First-principles data

[r²SCAN+rVV10] ScDySb(101) surface (space group P4/nmm), Sb-terminated, with Sc beneath: work function = 4.16 eV
[DFT (r2SCAN)] Pd2Ti(101) surface (space group I4/mmm), Pd-terminated, with Ti beneath: surface energy = 2.01 J/m2
[r²SCAN+rVV10] 2H-niobium diselenide(0001) surface, Se-terminated, with Nb beneath: cleavage energy = 23.1 meV/Å², tensile surface stress averaged over directions = 0.0 N/m
[hybrid DFT (HSE06)] half-Heusler yttrium palladium bismuthide(100) surface, Pd-terminated, with YBi beneath, from the bulk band edges: ionization energy = 3.61 eV
[DFT (r2SCAN)] Rh (space group Fm-3m), F migration by the interstitial mechanism, fcc: migration barrier (in all three dimensions) = 1.04 eV
[r²SCAN+rVV10 with HSE06 band edges] bismuth thiophosphate (BiPS4) (space group Ibca), vacancy on the S sublattice, 16f site at (0.1, 0.11, 0.5), most favorable growth conditions for the defect (remark: further charges may be stable): formation energy with Fermi level in mid gap = 0.72 eV
[DFT (r2SCAN)] GaHf2Sb3(001) surface (space group P-4m2), Sb-terminated, with Hf beneath: tensile surface stress averaged over directions = 0.1 N/m
[r²SCAN with HSE06 band edges] ordered Ga0.75Al0.25N (space group P-43m), Mg substitutional on Al, optimal growth conditions for forming the defect (remark: further charges may be stable): formation energy with Fermi level in mid gap = 1.02 eV